| Crystal | Symmetry | Case | Theory | Force-theorem Weiss temperature [K] |
|---|---|---|---|---|
| LiMn2GeN | P4/mmm | transition: Néel | PBE force theorem | -165 |